- otherwise H-passivated (110) surface of Si, band of the bend of SiH bonded to three Si (the lower in wavenumber of 2 such; 2 modes per cell) at the reacting site after the step Ge2H6(g) → GeH3* + GeH3* (at two bonded surface atoms (bare Ge and bare Ge)), 1.3 nm² cell: DFT-PBEsol (remark: not checked against measurements; the product may have lower forms) integrated IR absorption intensity per cell, polarised along the surface normal 0.7 km/mol
- Si vacancy defect near the (001) Si/HfO2 interface, 8.5 Å into the Si from interface 2, the lower (001) face of Si against HfO2, at a site bonded to 4 Si, Fermi level at the VBM of Si, against Si: hybrid DFT (HSE06) (remark: one site in one model; not checked against measurements) ΔHf (q = 0) 3.98 eV, ΔHf (q = -1) 4.76 eV
- Si3Ge (P-4m2) with Te on 3.12% of the Ge sites (3.8×10²⁰ cm⁻³), ordered alloy, periodic array of neutral dopants, at the undoped r2SCAN lattice, no spin-orbit coupling: HSE06 on r²SCAN geometries (remark: not checked against measurements; the sampled k-points may miss some valleys) EF relative to the CB edge (undoped host, equal number of excess electrons, jellium countercharge) 0.424 eV
- MgAl2O4 spinel [Fd-3m], Pd_Mg center: r²SCAN with HSE06 band edges (remark: less sure for a partly filled d or f shell; the carriers may be the host's own; a charge may not be stable; the host's gap may be too narrow) (+1/+2) thermodynamic transition level above the valence band edge 0.68 eV, (+1/+2) thermodynamic transition level below the conduction band edge 6.50 eV
- terbium-doped ZrO2 in the polar Pca2_1 phase, Tb on 6.25% of cation sites with compensating V_O on 1.56% of O sites, stress-free, one quasi-random Zr30Tb2O63 cell, uniform polarization reversal with the polar and spacer layers swapping roles: DFT (LDA) (remark: not checked against measurements) energy barrier to polarisation reversal, ΔEb 17.3 meV per formula unit, relative energy of the reversed state (initial state = 0, dopants not redistributed) 8.5 meV per formula unit, half the switched polarization along c 49.9 μC/cm²
- hydroxylated α-Al2O3(0001), with 15.3 bridging OH per nm², reaction O-H* + FeCp2 → O-Fe(C5H5)* + CpH (first ligand exchange), 1.37 nm² cell: HSE06-D3(BJ)//r²SCAN+rVV10 (remark: not checked against measurements; its electronic state is in doubt) reaction energy ΔE, separated reactants → separated products 1.07 eV, best-site reaction energy including product desorption, from separated reactants to separated products (best of the sites found) 0.84 eV, E(adsorbed products) − E(separated reactants), before desorption 0.66 eV, E_des (product) 0.40 eV
- HNMe2 adsorbed on bare 4H-SiC(11-20), coverage 0.93 per nm², intact: ωB97M-V//r²SCAN+rVV10 (remark: the same calculation in r2SCAN+rVV10 missed its lab check) adsorption energy E_ads (negative = exothermic) -2.46 eV
- clean (-111)-oriented monoclinic HfO2 surface, C atom (in C4H12HfN2; bonded to 3 H and N; one of 4 alike) of the adsorbed product of the step Hf(NMe2)3* → Hf(NMe2)2* + NMe2* (earlier: Hf(NMe2)4 dissociates at its bond to NMe2), coverage 0.76 per nm²: HSE06 ΔSCF on r²SCAN+rVV10 geometries (remark: its lab check passed, but had no case like this; the product may have lower forms) EB(C 1s) (adsorbate-free surface E_vac = 0, calibrated to one experimental line) 290.31 eV
- the reaction MoOI3* → MoOI2* + I* on Si-terminated Mo5Si3(110): rev-vdW-DF2 (remark: this method missed its lab check; the barrier may be too low, as DFT didn't follow the whole path) activation energy (Ea) relative to the adsorbed reactant state 0.29 eV
- Rh(cyclo[C(CH2)CHCHCHCH]) adsorbed on Rh(100): rev-vdW-DF2 (remark: an adsorbate's ring lies on the surface, and has nearly left its metal) shortest bond from adsorbate Rh to surface Rh 2.50 Å, shortest C-Rh distance (adsorbate C, surface Rh) 2.13 Å, adsorbate Rh–C bond length 2.05 Å, maximum C–C bond distance in the adsorbate 1.49 Å
- aqueous cleavage of the Si-O bond of Si(OSi(OH)3)2F-OSi(OH)3 (a cluster model of SiO2) by OH⁻, 3 further explicit waters, etchant at 1 mol/L, associative path: r²SCAN-D4/SMD//B3LYP-D4 (remark: this method missed its lab check) relative free energy ΔG of the adduct IM1 at 25 °C (separated reactants taken as zero) -2.0 kJ/mol, ΔG(separated reactants → adduct Int2) at 25 °C -39.5 kJ/mol, Gibbs energy ΔG of the Si–O bond-breaking transition state TS3 at 25 °C referenced to infinitely separated reactants -15.7 kJ/mol
- gaseous As(NEtMe)2(OH)⁺, doublet, cation of: bis(ethylmethylamino)(hydroxy)arsine: ωB97X-D3(BJ) Hirshfeld charge of the arsenic atom 0.48 e, least positive Hirshfeld charge on one ethylmethylamido ligand 0.10 e, most positive Hirshfeld charge on one ethylmethylamido ligand 0.48 e, Hirshfeld charge on the hydroxyl group -0.06 e, net Hirshfeld spin population at the As site 0.02, lowest Hirshfeld spin population on one ethylmethylamido ligand 0.05
- transition state for the abstraction channel leading to Ir(CO)3 + SiCl4 in the gas-phase reaction of IrCl(CO)3 with SiCl3, doublet path: ωB97X-D3(BJ) absolute value of the imaginary frequency 87 cm⁻¹, r_Ir–Si (extra reactant–reactant bond) 2.82 Å, Ir-Si MBO (additional reactant–reactant bond) 0.30, Hirshfeld partial charge summed over the first reactant's atoms -0.03 e, integrated spin density on the atoms of reactant 1 0.93
- rocksalt PbSe, Ga_Pb center: r²SCAN+rVV10 with HSE06 band edges (remark: this method missed its lab check) q_max (stable charge states) 1 e, q_min (lowest stable charge state) -1 e
- amorphous Ga-Zn oxide (Ga:Zn = 1:1), O atom (neighbours Ga at 1.90 Å (which has 4 O), Ga at 1.97 Å (5 O), Zn at 2.01 Å (4 O), Zn at 2.12 Å (5 O)), defect-free, quenched sample 2, rearranged to a lower form, 1 eV broadening, energy scale calibrated to ZnO's measured peak: r²SCAN with a full core hole (remark: such values missed their lab check; a learned potential made the glass) leading-edge position of the O K-edge XAS at σ_abs = 0.25 Mb 532.87 eV, absorption-weighted mean photon energy ⟨E⟩ at the O K edge from 528 to 548 eV 538.63 eV, position of the 1st of 3 absorption peaks at the O K edge 535.0 eV, energy of the 2nd of 3 peaks in the O K-edge XANES 537.6 eV, position of the 3rd of 3 oxygen K-edge X-ray absorption peaks 544.6 eV
- beta-Ga2O3 [C2/m], Mg_Ga-S_O complex, charge 0, spin 1/2, on the O site with 3 Ga at a mean 1.91 Å and the Ga site with 6 O at a mean 2.00 Å, about C1 symmetry, nucleus: Ga with 5 O at 1.93 to 2.08 Å and 1 S at 2.33 Å, 2.33 Å from the atom with the most spin: hybrid DFT (HSE06) (remark: this charge is never the stable one) nuclear quadrupole coupling constant (NQCC) of gallium-69 -5.61 MHz, asymmetry parameter of the electric-field-gradient (EFG) tensor 0.69, Voronoi atomic spin population ρ -0.002 electrons, s-orbital spin population in the atom's PAW sphere -0.002 electrons, p contribution to the site's PAW-sphere spin magnetisation -0.004 electrons
- gallium aluminum antimonide (GaAlSb2) [P-4m2], Pt_Ga center, an ordered alloy: r²SCAN+rVV10 with HSE06 band edges (remark: a lower state may be missing; such peaks were too low in GaN) emission maximum assuming radiative hole capture by a center of charge -1 0.49 eV
- the gas-phase dissociative electron attachment e⁻ + Pt(vtms)(CO)2 → Pt(vtms)(CO)⁻ + CO, vtms: vinyltrimethylsilane: B2GP-PLYP-D3(BJ)//ωB97X-D3(BJ) (remark: not checked against measurements) thermodynamic energy threshold E_thr at 0 K 0.50 eV
- Al(CH3CH(CH2)CH3)2* + NiCl2* → Al(CH3CH(CH2)CH3)2Cl* + NiCl* on the Al-terminated Ni2Al3(10-11) surface: RPBE//rev-vdW-DF2 (remark: this method puts whole depositions too far uphill) ΔEr (each adsorbed species calculated separately) 0.05 eV
- non-polar orthorhombic (Pbcn) HfO2 with N on 3.12% of the anion sites and H on 3.12% of the anion sites, stress-free, Hf32O60N2H2 cell: DFT-PBEsol (remark: not checked against measurements) relative energy with respect to the ferroelectric Pca2_1 phase 94.2 meV per formula unit
- interstitial N at the metastable form of the coincidence interface of Al-terminated θ-CuAl2(001) with Ta-terminated WC-type TaN(0001), most stable interstitial site that displaces no host atom, one solute atom per 1.08 nm², matched at 3:15 surface cells, rotated by 15°, TaN strained by 0.1% and -3.7%: DFT (r2SCAN) (remark: not checked against measurements; an idealized interface, with no sites tried inside the TaN; the clean interface may be only metastable; it's nearly two separate defects in one place; may depend strongly on the coverage) E_segr vs interstitial solute in bulk CuAl2 (<0 = bound) -0.41 eV
- Li/Ti co-doped rocksalt GaN with 2.08% Li and 4.17% Ti on the cation sites, stress-free, one quasi-random Ga45Ti2LiN48 cell: DFT (LDA) (remark: the same calculation in r2SCAN+rVV10 missed its lab check) relative energy (wurtzite phase = 0) 765.5 meV per formula unit
- BN(110) surface [F-43m], 19.1 Å slab, cut between atomic planes 1.28 Å apart, with B and N outermost on both sides, reconstructed in a cell of 2.55 × 7.22 Å, for the N atom 0.98 Å below the outermost atom: DFT (r2SCAN) Bader effective charge Q -2.27 e, nearest N–B separation 1.459 Å
- interstitial-type O defect near the boundary of non-crystalline La2O3 on non-crystalline SiO2, 4.4 Å into the amorphous La2O3 from interface 1, bonded to 2 La + 1 Si at charge +2, bonded to 2 La + 1 Si at charge -2, Fermi level at the VBM of amorphous La2O3, against O2 molecules: HISS (remark: one site in one model; includes a wider rearrangement of the stack; the defect moves or rebonds away from this site; not checked against measurements) ΔHf (q = -1) 2.67 eV